DFT results

According to hybrid DFT (HSE06), SnVPt<sub>2</sub>Se<sub>8</sub> (P2/m) has an average DOS within approximately ±0.4 eV of the Fermi level of 0.214 states/eV per atom, a spin polarisation in the vicinity of the Fermi level of 32.77 % and a maximum spin magnetic moment on a single atom of 1.846 μB. At the r2SCAN+SOC level, Ti<sub>3</sub>Rh<sub>6</sub>In<sub>2</sub>Sn (Immm) shows an average DOS within approximately ±0.4 eV of the Fermi level of 0.411 states/eV per atom. At the DFT (PBEsol) level, Ba<sub>3</sub>Li<sub>3</sub>CdAu<sub>4</sub> (Cm) shows an average DOS within approximately ±0.4 eV of the Fermi level of 0.510 states/eV per atom. According to r2SCAN+D3(BJ), Ti4S4Se3Te (P3m1) has an average DOS within approximately ±0.4 eV of the Fermi level of 0.341 states/eV per atom. According to DFT (r2SCAN), YRu<sub>3</sub>AlSn (P6<sub>3</sub>/mmc) (under biaxial strain of +2.4% in the (0001) plane) has an average DOS within approximately ±0.4 eV of the Fermi level of 1.031 states/eV per atom, an E<sub>strained</sub> − E<sub>unstrained</sub> of 15.88 meV/atom and a direction-averaged in-plane stress σ<sub>ip</sub> (positive for tension) of 5.629 GPa. According to DFT (LDA), ordered PtS<sub>0.75</sub>Se<sub>0.75</sub>Te<sub>0.5</sub> (Cm) (under +5.4% shear between [100] and [010]) has an average DOS within approximately ±0.4 eV of the Fermi level of 0.335 states/eV per atom. At the DFT (LDA) level, MnCoNi2 (Pmmm) (-1.5% biaxial strain in the (001) plane) shows an average DOS within approximately ±0.4 eV of the Fermi level of 1.388 states/eV per atom and a maximum spin magnetic moment on a single atom of 2.438 μB. At the DFT (r2SCAN) level, TiMo<sub>2</sub>Co (Imm2) (parallel spins) shows an average DOS within approximately ±0.4 eV of the Fermi level of 0.721 states/eV per atom, a spin polarisation in the vicinity of the Fermi level of 6.42 % and a maximum spin magnetic moment on a single atom of 1.584 μB. At the DFT (r2SCAN) level, MgCu<sub>7</sub>S<sub>5</sub>Se<sub>3</sub> (P3m1) (under biaxial strain of +1.5% in the (0001) plane) shows an average DOS within approximately ±0.4 eV of the Fermi level of 0.772 states/eV per atom, an E<sub>strained</sub> − E<sub>unstrained</sub> of 2.422 meV/atom and a direction-averaged in-plane stress σ<sub>ip</sub> (positive for tension) of 1.528 GPa. According to DFT (PBEsol), Fe<sub>11</sub>Si (Cmmm) (pressure: 3 GPa) has an average DOS within approximately ±0.4 eV of the Fermi level of 0.885 states/eV per atom, a spin polarisation in the vicinity of the Fermi level of 19.00 % and a maximum spin magnetic moment on a single atom of 2.382 μB. According to HSE12+SOC, La<sub>8</sub>P<sub>4</sub>Se<sub>2</sub>S (C2/m) (-0.8% [010] uniaxial strain) has an average DOS within approximately ±0.4 eV of the Fermi level of 0.364 states/eV per atom. At the WC level, NiGe<sub>4</sub> (P3<sub>1</sub>21) (under biaxial strain of +2% in the (0001) plane) shows an average DOS within approximately ±0.4 eV of the Fermi level of 0.385 states/eV per atom. According to DFT (LDA), B2NAs (P3m1) has an average DOS within approximately ±0.4 eV of the Fermi level of 0.204 states/eV per atom. At the vdW-DF3-opt2 level, NbPt<sub>3</sub>S<sub>3</sub>Se<sub>5</sub> (P3m1) shows an average DOS within approximately ±0.4 eV of the Fermi level of 0.318 states/eV per atom. At the WC level, In<sub>4</sub>Ga<sub>2</sub>N<sub>3</sub>As<sub>3</sub> (P3m1) shows an average DOS within approximately ±0.4 eV of the Fermi level of 0.142 states/eV per atom. According to DFT (r2SCAN), Cr<sub>2</sub>TiW<sub>2</sub>N<sub>5</sub> (P-6m2) (10% unlike-species pairs, P-6m2 ordering) has an average DOS within approximately ±0.4 eV of the Fermi level of 0.483 states/eV per atom, a spin polarisation in the vicinity of the Fermi level of 63.81 % and a maximum spin magnetic moment on a single atom of 1.835 μB.